First-principles data

Within EAM (force field), the Ag-Al compound AgAl [R3̄m] (input structure in space group R3̄m) is found to have a structural energy difference relative to the Cmmm form of -11.90 meV atom⁻¹.